Computed values

SrPbO3 (space group Imma) by r²SCAN → electron effective mass m* 0.42 m_e